Formula	Case	Functional	Remark	Zn 1s XPS binding energy shift (initial-state approximation) referenced to the mean of all Zn sites in the defect-free film [eV]	Zn 1s binding energy shift without final-state effects, relative to the same atom in the absence of the defect [eV]
a-In-Zn-O (cation ratio In:Zn = 1:3)	Zn atom (bonded to 4 O; 3.17 Å from the defect) at an O vacancy (charge +2; the missing O was bonded to 2 In and 2 Zn; nearest metals In at 1.6 Å, Zn at 2.8 Å, In at 2.8 Å, Zn at 3.2 Å and Zn at 3.2 Å)	DFT (r2SCAN)	not checked against measurements; a learned potential made the glass; includes a lasting rearrangement of the glass; without the cell's charged background, about 0.2 eV higher per unit of positive charge; with the core hole its sign may differ	0.30	0.15
amorphous In-Zn oxide (In:Zn = 1:1)	Zn atom (bonded to 5 O; 3.98 Å from the defect) at interstitial H (charge -1; as H on metal; nearest metals Zn at 1.8 Å, In at 1.9 Å, Zn at 2.0 Å, Zn at 3.0 Å and In at 3.1 Å)	DFT (r2SCAN)	not checked against measurements; a learned potential made the glass; it may ionize in a larger cell; usually not the lowest form at this charge; without the cell's charged background, about 0.2 eV higher per unit of positive charge; with the core hole its sign may differ	-0.32	-0.04
amorphous oxide with a metal composition of In:Ga:Zn = 1:3:6	Zn atom (bonded to 3 O; 2.72 Å from the defect) at an O vacancy (charge +2; the missing O was bonded to 4 Zn; nearest metals Zn at 2.2 Å, Zn at 2.3 Å, Zn at 2.5 Å, Zn at 2.6 Å and Zn at 2.7 Å)	DFT (r2SCAN)	not checked against measurements; a learned potential made the glass; without the cell's charged background, about 0.2 eV higher per unit of positive charge; with the core hole its sign may differ	0.79	0.31
amorphous oxide with a metal composition of In:Ga:Zn = 1:1:4	Zn atom (bonded to 4 O; 3.43 Å from the defect) at an O vacancy holding one H (charge +1; as H on metal; the missing O was bonded to 1 Ga and 2 Zn; nearest metals Ga at 1.7 Å, Zn at 1.9 Å, Zn at 2.9 Å, Ga at 3.4 Å and Zn at 3.4 Å)	DFT (r2SCAN)	not checked against measurements; a learned potential made the glass; without the cell's charged background, about 0.2 eV higher per unit of positive charge; with the core hole its sign may differ	-0.05	0.05